Calculated properties

ordered ZnTe0.25Se0.5S0.25 (I-42m, No. 121) by PBEsol, with HSE06's band energies => electron weighted mobility μw (mobility × DOS mass^(3/2)) 40 cm2/V·s, electron mobility along the c axis of a tetragonal, trigonal or hexagonal crystal 710 cm2/V·s
ordered AgIn0.5Al0.5O2 (P-3m1, No. 164) by PBEsol, with HSE06's band energies => electron weighted mobility μw (mobility × DOS mass^(3/2)) 70 cm2/V·s, electron mobility along the c axis of a tetragonal, trigonal or hexagonal crystal 370 cm2/V·s
MgZrN2 (I41/amd) by PBEsol, with HSE06's band energies => electron weighted mobility μw (mobility × DOS mass^(3/2)) 120 cm2/V·s, hole mobility weighted by the density-of-states effective mass to the power 3/2 150 cm2/V·s, μp in the basal plane of a uniaxial (tetragonal, trigonal or hexagonal) crystal 160 cm2/V·s, electron mobility along the c axis of a tetragonal, trigonal or hexagonal crystal 140 cm2/V·s, ambipolar mobility μa 232 cm2/V·s
RaHo2PdO5 (P4/mbm) by PBEsol, with HSE06's band energies => electron weighted mobility μw (mobility × DOS mass^(3/2)) 31 cm2/V·s, electron mobility along the c axis of a tetragonal, trigonal or hexagonal crystal 3 cm2/V·s